Calculations on MgZnGe2O6 [R3] (+2.4% uniaxial strain along [11-20]) with rigid-ion Morse (force field) yield an energy relative to the unstrained cell of 5.264 meV/atom and a uniaxial stress, positive in tension of 7.085 GPa.
Calculations on AlIn₂As₂Sb [P3m1] ((0001) biaxial strain, ε = -0.8%) with MACE-MPA-0 (machine-learned potential) yield an energy relative to the unstrained cell of 1.093 meV/atom and a mean in-plane stress, positive in tension of -0.750 GPa.
With PBE, we obtain for orthorhombic PtSi [Pnma] ((001)-plane biaxial strain: -3.6%, cell clamped out of plane) an energy relative to the unstrained cell of 53.69 meV/atom and a mean in-plane stress, positive in tension of -17.00 GPa.
With PET-MAD-S 1.6 (machine-learned potential), we obtain for Ga₄PAs₂Sb [Pm] ((001) biaxial strain, ε = -3.6%) an energy relative to the unstrained cell of 27.69 meV/atom and a mean in-plane stress, positive in tension of -5.430 GPa.